DFT results

PBEsol on r2SCAN geometries gives Ge migration by the interstitial mechanism in Ti2AlN (P63/mmc) (remark: not checked against measurements) an Em in the (001) plane of 0.17 eV, an Em (3D), upper bound of 7.01 eV and a dissolution energy of Ge at the rate-limiting saddle point (reference: bulk germanium) of 1.88 eV.
r²SCAN predicts that vacancy-assisted Bi migration in VN (P6̄m2) (occupying the V lattice site, associated with a missing V atom) (remark: not checked against measurements; a structure wasn't relaxed in its final electronic state; activation energies built on it missed their lab check) has an Em in the (001) plane of 3.02 eV, an Em (3D), upper bound of 3.41 eV and a peak energy of the highest impurity–vacancy exchange step, measured from the most strongly bound impurity–vacancy pair of 1.47 eV.
RPBE on r2SCAN geometries predicts that vacancy-assisted Hf migration in MoSi₂ (I4/mmm) (occupying the Mo lattice site, associated with a missing Mo atom) (remark: not checked against measurements; an upper bound; activation energies built on it missed their lab check) has an Em in the (001) plane of 5.67 eV, an Em (3D), upper bound of 8.24 eV and a peak energy of the highest impurity–vacancy exchange step, measured from the most strongly bound impurity–vacancy pair of 3.87 eV.
PBEsol predicts that interstitial Pd diffusion in wurtzite BeO (path: the lowest for long-range travel within one plane, charge 0) (remark: not checked against measurements) has a migration energy ΔEm of 0.62 eV, an activation volume for migration (positive when the barrier increases with pressure) of 1.7 Å^3, a biaxial strain sensitivity of the activation energy for migration, (001) plane, tension positive of -19 meV/%, a lowest (signed) strain coefficient of the migration energy among orientations, under uniaxial tension along [100] of -42 meV/% and a highest change in migration barrier per unit tensile strain over all orientations, uniaxial stress along [100] of 46 meV/%.
optB86b-vdW on r2SCAN geometries predicts that interstitial Ir diffusion in NbSi₂ (P6₂22) (remark: not checked against measurements) has an Em along [100] of 1.81 eV, an activation energy for migration in three dimensions of 2.24 eV and a dissolution energy of Ir at the rate-limiting saddle point (reference: bulk iridium) of 4.02 eV.
optB86b-vdW on r2SCAN geometries gives vacancy-assisted Be migration in Mo₃Si (Pm3̄n) (occupying the Mo lattice site, associated with a missing Mo atom) (remark: not checked against measurements; an upper bound; activation energies built on it missed their lab check) an activation energy for migration in three dimensions of 1.35 eV and a peak energy of the highest impurity–vacancy exchange step, measured from the most strongly bound impurity–vacancy pair of 0.36 eV.
optB86b-vdW on r2SCAN geometries predicts that interstitial Rh diffusion in TaN (P6̄m2) (remark: not checked against measurements) has an Em in the (001) plane of 2.35 eV, an Em (3D), upper bound of 3.79 eV and a dissolution energy of Rh at the rate-limiting saddle point (reference: bulk rhodium) of 13.19 eV.
PBEsol predicts that N migration by the vacancy mechanism in zinc-blende AlAs (F-43m) (path: the lowest for long-range travel, on As's site, paired with a vacancy of As, charge -1) (remark: not checked against measurements) has a migration energy ΔEm of 1.88 eV, an activation volume for migration (positive when the barrier increases with pressure) of -0.6 Å^3, a biaxial strain sensitivity of the activation energy for migration, (001) plane, tension positive, signed minimum over orientations of -184 meV/%, a maximum ∂Em/∂ε_biax over orientations, (001) plane, tensile strain positive of 208 meV/%, a lowest (signed) strain coefficient of the migration energy among orientations, under uniaxial tension along [110] of -126 meV/% and a highest change in migration barrier per unit tensile strain over all orientations, uniaxial stress along [110] of 115 meV/%.